{"compound": "intermetallic Hf2Cu3Ga", "space_group": "Fmmm, orthorhombic", "system": "neutral point defect V_Hf (next to 10 Cu, 2 Ga and 2 Hf), relative to the pure elements, supercell of 36 atoms", "method": "N12", "remark": "doubtful: it includes the strain energy of another functional's geometry", "energy of formation [eV]": 3.02}
{"compound": "lanthanum cobalt copper oxide (La2CoCuO6)", "space_group": "R-3, rhombohedral", "system": "neutral point defect La_Co, relative to the pure elements, supercell of 40 atoms", "method": "GGA-PBEsol", "energy of formation [eV]": -1.33}
{"compound": "Ti3GeO8", "space_group": "P2, monoclinic", "system": "neutral point defect Ge_Ti (site 1 of 3), relative to the pure elements, supercell of 24 atoms", "method": "r²SCAN", "energy of formation [eV]": 4.73}
{"compound": "ordered Hf0.5Zr1.5TaN3", "space_group": "Cm, monoclinic", "system": "neutral point defect V_Zr (site 1 of 3), relative to the pure elements, supercell of 36 atoms", "method": "GGA-PBEsol", "energy of formation [eV]": 2.71}
{"compound": "cadmium tin selenide (CdSn3Se4)", "space_group": "R-3m, rhombohedral", "system": "neutral point defect V_Se (next to 3 Cd and 3 Sn), relative to the pure elements, supercell of 32 atoms", "method": "r²SCAN", "energy of formation [eV]": 2.45}
{"compound": "Nb3TiC2Sn2", "space_group": "P3m1, trigonal", "system": "neutral point defect V_C (next to 6 Nb), relative to the pure elements, supercell of 32 atoms", "method": "r²SCAN", "remark": "doubtful", "energy of formation [eV]": 2.22}
{"compound": "ordered Ba0.5Sr0.5CuSF", "space_group": "P4mm, tetragonal", "system": "neutral point defect V_F, relative to the pure elements, supercell of 32 atoms", "method": "OFR2", "remark": "doubtful: it includes the strain energy of another functional's geometry", "energy of formation [eV]": 6.22}
{"compound": "cadmium zinc sulfide (Cd2ZnS3)", "space_group": "Cm, monoclinic", "system": "neutral point defect V_S (site 3 of 6), relative to the pure elements, supercell of 36 atoms", "method": "PBEsol+D3(BJ)", "remark": "doubtful: it includes the strain energy of another functional's geometry", "energy of formation [eV]": 3.31}
{"compound": "ordered Mg0.2Cd0.8S0.6Se0.4", "space_group": "P1, triclinic", "system": "neutral point defect Mg_Cd (next to 3 S and 1 Se), relative to the pure elements, supercell of 30 atoms", "method": "GGA-PBEsol", "energy of formation [eV]": -1.45}
{"compound": "ordered K1.5Na0.5ZnSn", "space_group": "Pm, monoclinic", "system": "neutral point defect V_K (site 3 of 3), relative to the pure elements, supercell of 32 atoms", "method": "HSE", "energy of formation [eV]": 1.20}
{"compound": "intermetallic Pt3Cu2", "space_group": "P4/m, tetragonal", "system": "neutral point defect Cu_Pt (next to 4 Cu and 8 Pt), Pt-rich limit, 30-atom supercell", "method": "PET-MAD-S 1.6 (machine-learned potential)", "energy of formation [eV]": 0.05}
{"compound": "Ga2SSe2", "space_group": "I4_1md, tetragonal", "system": "neutral point defect V_S, relative to the pure elements, supercell of 30 atoms", "method": "AM05", "remark": "doubtful: it includes the strain energy of another functional's geometry", "energy of formation [eV]": 2.26}
{"compound": "PdNi7Ge2Si6", "space_group": "Pm", "system": "neutral Ni vacancy (next to 4 Ni and 6 Si), 32-atom cell, from the pure elements", "method": "vdW-DF2", "remark": "doubtful: it includes the strain energy of another functional's geometry", "energy of formation [eV]": 1.36}
{"compound": "intermetallic Au6Cu2Ga", "space_group": "C2/m, monoclinic", "system": "neutral point defect Au_Cu, relative to the pure elements, supercell of 36 atoms", "method": "GGA-PBEsol", "energy of formation [eV]": 0.21}
{"compound": "Th7Te12", "space_group": "P-6", "system": "neutral Te interstitial, 38-atom cell, Te-rich", "method": "r²SCAN", "energy of formation [eV]": 2.16}
{"compound": "intermetallic Y5Ir4In", "space_group": "P4/mmm, tetragonal", "system": "neutral point defect V_Ir (8-fold site), relative to the pure elements, supercell of 40 atoms", "method": "r²SCAN+SOC", "remark": "doubtful: it includes the strain energy of another functional's geometry", "energy of formation [eV]": 1.29}